Q: What does r²SCAN+rVV10 give for the (100) surface of As$_2$K$_2$Pd (space group Cmcm, no. 63) (outermost layer As, subsurface K$_2$Pd)?
A: The offset of occupied surface levels above the VB edge is 0.44 eV, the lowest empty surface level below the bottom of the conduction band is 0.25 eV and the half the trace of the surface stress tensor (tensile positive) is 0.2 N/m.

Task: estimate the HSE06 result for a vanadium vacancy (Vac$_\text{V}$) in Cu1 Mg1 O4 V1 (space group Cmcm) (remark: further charges may be stable).
Answer: charge-state transition level (−1/−2) referenced to the VBM 1.06 eV, charge-state transition level (−1/−2) under the CBM 1.58 eV, charge-state transition level (−2/−3) referenced to the VBM 2.19 eV, charge-state transition level (−2/−3) under the CBM 0.45 eV, charge-state transition level (−3/−4) referenced to the VBM 2.59 eV and charge-state transition level (−3/−4) under the CBM 0.05 eV

Task: estimate the r2SCAN result for the (001) surface of scheelite-type BiF$_4$Li (outermost layer 2 F, subsurface LiBi, from the bulk band edges).
Answer: electron affinity 3.0 eV

Q: What does r²SCAN with HSE06 band edges give for a Mg-on-vanadium antisite defect in brannerite-type MgO$_6$V$_2$?
A: The unpaired-spin count for q = -3 is 0.00.

Q: What does r²SCAN with HSE06 band edges give for Sr-site La in double perovskite InNbO$_6$Sr$_2$ (space group P2$_1$/c, no. 14) (remark: further charges may be stable)?
A: The emission linewidth at 300 K for hole capture by the 0 charge state is 0.64 eV.

Q: What does HSE06 give for the (100) surface of BaFe2(P2O7)F2 (space group Pmmn) (ending in half a plane of Fe over 2 O, from the bulk band edges)?
A: The electron affinity is 1.4 eV.

Task: estimate the r²SCAN+rVV10 result for the (10-10) surface of ILa (space group P6$_3$/mmc, no. 194) (outermost layer I, subsurface 2 La).
Answer: change in distance of the outermost I atoms from the slab midplane on relaxation 0.12 Å

Q: What does r²SCAN+rVV10 with HSE06 band edges give for a vacant Nd site in NdS$_2$Tl (space group R-3m, no. 166) (growth conditions most conducive to defect formation) (remark: further charges may be stable)?
A: The formation energy at the VBM for charge state +1 is 2.68 eV, the formation energy at the VBM for charge state -2 is 2.81 eV and the formation energy at the VBM for charge state -3 is 2.89 eV.